Calculated properties

| formula | space group | theory | remark | CBM effective mass [m_0] |
|---|---|---|---|---|
| tetragonal Hf2SnBaO6 | P4/mmm, tetragonal | MS2 | doubtful | 0.80 |